Computed values

DFT-PBEsol gives Al2Ti4O11 (P-1) (remark: doubtful) an average electron effective mass of 2.72 mₑ. DFT-PBEsol gives Al1 C3 In2 Nb6 (Cm, #8) an E_f of -0.53 eV atom⁻¹. DFT-PBEsol predicts that Hf4 In6 Mg1 Zn1 (C2/m, #12) has a longitudinal wave speed cL in a polycrystal of 4.070 km s⁻¹, a transverse elastic wave velocity in the polycrystal of 2.303 km s⁻¹ and a Debye characteristic temperature from elastic data of 279.2 K. optPBE-vdW gives Co1 Hf2 V3 (R3̄m, #166) (-1% axial strain in the [112̄0] direction) a density of states N(E) averaged over approximately EF ± 0.2 eV of 0.869 states/eV per atom, an E(ε) − E(0) of 0.706 meV per atom and an applied uniaxial stress (σ > 0 for tension) of -1.349 GPa. DFT-r2SCAN predicts that LaCu2Ga2 (I4/mmm) has a minimum optical phonon frequency ω_min at the Γ point (imaginary modes negative) of 39.24 1/cm. PET-OMat-S (machine-learned potential) predicts that Cu1 Ni1 Sc1 Zn1 (F4̄3m, #216) has an elastic modulus C44 of 23.71 GPa, a Poisson's ratio (Hill) of 0.386, a longitudinal wave speed cL in a polycrystal of 4.683 km s⁻¹, a transverse elastic wave velocity in the polycrystal of 2.018 km s⁻¹ and a Debye characteristic temperature from elastic data of 279.9 K. DFT-r2SCAN predicts that Ru1 Zn2 Zr1 (P4/mmm, #123) has a density of 8.541 g/cm^3, an average distance from each atom to its closest neighbor of 2.674 Å, an a-axis length of 3.782 Å, a lattice parameter c of 4.392 Å and a ⟨dNN⟩ (Zn site, 12-fold coordination) of 2.823 Å. GFN1-xTB (tight binding) predicts that Al4 As3 P1 (Pmm2, #25) has an average volume per atom of 21.5 A^3/atom. DFT-r2SCAN predicts that GeCu (P63/mmc) has an E_f of 0.12 eV atom⁻¹. DFT-PBEsol predicts that Ba2 Se5 Si1 (Cm, #8) has a minimum optical phonon frequency ω_min at the Γ point (imaginary modes negative) of 35.86 1/cm. PET-OMat-S+D3(BJ) (machine-learned potential) predicts that CsRbTe2 (Pmc21) (+2% biaxial strain in the (001) plane) has an average volume per atom of 42.3 A^3/atom. DFT-r2SCAN gives Ba1 Ca3 Te4 (P4/mmm, #123) a hole effective mass mh* harmonically averaged over directions of 0.373 mₑ. DFT-r2SCAN gives Ge1 Si2 Sn2 (Cm, #8) an average volume per atom of 26.0 A^3/atom. PET-OMat-S (machine-learned potential) gives YNb2Ru3 (P4/mmm) an elastic modulus C44 of 50.38 GPa, a Poisson's ratio (Hill) of 0.330, a longitudinal wave speed cL in a polycrystal of 4.946 km s⁻¹, a transverse elastic wave velocity in the polycrystal of 2.494 km s⁻¹ and a Debye characteristic temperature from elastic data of 320.7 K. DFT-r2SCAN gives Al3 As5 Ga1 In1 (Imm2, #44) (remark: without LO-TO splitting) a highest phonon wavenumber at q = 0 (without LO–TO splitting) of 385 1/cm. r2SCAN+D3(BJ) predicts that Cu2 Sc1 Y1 (P4/mmm, #123) has a resistivity–mean free path product in the basal plane of 10.27 10⁻¹⁶ Ω m² and a ρ0 × λ (∥ c) of 14.34 10⁻¹⁶ Ω m². MS2 predicts that Cl6 Rb2 Si1 (Fm3̄m, #225) has a computed smallest valence-to-conduction band gap at the same k-point of 3.842 eV. DFT-r2SCAN predicts that Au2 Ba1 Ga2 Sc1 (P3̄m1, #164) has a density of 8.571 g/cm^3, an average distance from each atom to its closest neighbor of 2.834 Å, an a-axis length of 4.521 Å, a lattice parameter c of 7.834 Å and a ⟨dNN⟩ (Ba site, 14-fold coordination) of 3.658 Å. DFT-r2SCAN predicts that Ca2 La4 Pd3 Pt3 (I4/mmm, #139) has an average volume per atom of 23.5 A^3/atom. DFT-r2SCAN gives Co4 Ga1 In5 Mn2 (I4/mmm, #139) a total magnetic moment per atom of 0.90 μ_B/atom. DFT-PBEsol gives Cs1 F5 Ga1 Rb1 (Pmmm, #47) an εs of 6.5. DFT-r2SCAN predicts that Ga2 S3 (R3̄c, #167) (keeping the Sc₂S₃ lattice) has a density of states N(E) averaged over approximately EF ± 0.2 eV of 0.115 states/eV per atom. DFT-r2SCAN gives O8 Pb2 Si1 Sn1 (Cmmm, #65) a bulk elastic modulus of 190 GPa. DFT-r2SCAN predicts that F6 Tl1 V1 (R3̄m, #166) (remark: without LO-TO splitting) has a highest phonon wavenumber at q = 0 (without LO–TO splitting) of 661 1/cm.